DFT results

Within PBE+D3(BJ), monoclinic ZnMgCl4 (P2/m, monoclinic) (on the lattice of MgCdCl4) is found to have an average nearest-neighbor distance of 2.523 angstrom and an average of the 6 shortest interatomic distances from the Zn site of 2.520 angstrom.

Within GGA-PBE, a sheet of NiMnP2S6 (+1% uniaxial strain along a shortest lattice vector) is found to have an average nearest-neighbor distance of 2.146 angstrom, a vertical distance between the top and bottom atoms of 3.171 angstrom, a shortest Mn nearest-neighbour distance of 2.594 angstrom, a largest Mn–ligand distance in the first coordination shell of 2.609 angstrom and an in-plane transverse strain of -0.282 %.

A sheet of WSSe (+1.5% uniaxial strain along a shortest lattice vector, other dimensions held) was studied in GGA-PBEsol, where its average nearest-neighbor distance equals 2.441 angstrom, its vertical distance between the top and bottom atoms equals 3.225 angstrom, its shortest W nearest-neighbour distance equals 2.404 angstrom and its largest W–ligand distance in the first coordination shell equals 2.526 angstrom.

Within GGA-PBE, hexagonal InAuLa (P-62m, hexagonal) (on the lattice of GdAuIn) is found to have an average nearest-neighbor distance of 2.955 angstrom and an average of the 11 shortest interatomic distances from the La site of 3.287 angstrom.

Within GGA-PBE, rhombohedral Ge3Si5 (R3m, rhombohedral) (on the lattice of Sn3Si5) is found to have an average nearest-neighbor distance of 2.532 angstrom and an average of the 4 shortest interatomic distances from the Ge site of 2.589 angstrom.

cubic Cr2ZnS4 (Fd-3m, cubic) (on the lattice of CdCr2S4) was studied in r²SCAN, where its average nearest-neighbor distance equals 2.432 angstrom and its average of the 4 shortest interatomic distances from the Zn site equals 2.418 angstrom.

Within GGA-PBEsol, orthorhombic PtSi (+1.5% uniaxial strain along [100], other dimensions held) is found to have an average nearest-neighbor distance of 2.431 angstrom, a shortest Si nearest-neighbour distance of 2.431 angstrom and a largest Si–ligand distance in the first coordination shell of 2.885 angstrom.

Within rev-vdW-DF2, Ge4SSe3 (Pm) (+1% biaxial strain in the (001) plane, other dimensions held) is found to have an average nearest-neighbor distance of 2.540 angstrom, a shortest Ge nearest-neighbour distance of 2.431 angstrom and a largest Ge–ligand distance in the first coordination shell of 2.611 angstrom.

trigonal PtOSe (P3m1, trigonal) (on the lattice of PtOTe) was studied in rVV10, where its average nearest-neighbor distance equals 2.379 angstrom and its average of the 6 shortest interatomic distances from the Se site equals 2.758 angstrom.

monoclinic Nb2TaP3 (Cm, monoclinic) (-4.5% uniaxial strain along [010], other dimensions held) was studied in GGA-PBEsol, where its average nearest-neighbor distance equals 2.475 angstrom, its shortest Nb nearest-neighbour distance equals 2.471 angstrom and its largest Nb–ligand distance in the first coordination shell equals 2.495 angstrom.

Within GGA-PBE, rhombohedral NbWCN (R3m, rhombohedral) (on the lattice of TaNbCN) is found to have an average nearest-neighbor distance of 2.167 angstrom and an average of the 6 shortest interatomic distances from the W site of 2.235 angstrom.

orthorhombic GaIn2Sb3 (Imm2, orthorhombic) (on the lattice of In2AlSb3) was studied in GGA-PBEsol, where its average nearest-neighbor distance equals 2.711 angstrom and its average of the 4 shortest interatomic distances from the Ga site equals 2.671 angstrom.

Within PBE+D3(BJ), trigonal Pt2Ti2SSe7 (P3m1, trigonal) (+3.6% shear strain between [1-100] and [11-20]) is found to have an average nearest-neighbor distance of 2.504 angstrom, a shortest S nearest-neighbour distance of 2.439 angstrom and a largest S–ligand distance in the first coordination shell of 2.466 angstrom.

Within GGA-PBE, rhombohedral Al2Cu3Ni3 (R-3m, rhombohedral) (on the lattice of Ni3Cu3Sn2) is found to have an average nearest-neighbor distance of 2.589 angstrom and an average of the 14 shortest interatomic distances from the Al site of 2.787 angstrom.

Within GGA-PBE, trigonal Sn3Si5 (P3m1, trigonal) (on the lattice of Ge3Si5) is found to have an average nearest-neighbor distance of 2.357 angstrom and an average of the 4 shortest interatomic distances from the Sn site of 2.554 angstrom.

MnFeAs (P-62m) (-0.75% biaxial strain in the (10-10) plane) was studied in GGA-PBE (remark: doubtful: the result may have an error that comes from the set-up or the analysis), where its average nearest-neighbor distance equals 2.418 angstrom.